Calculated properties

According to DFT-r2SCAN, Bi3Ca2Sr2K3F20 (Amm2) (element: F) has a F vacancy formation energy E_vac at the surface of 4.78 eV.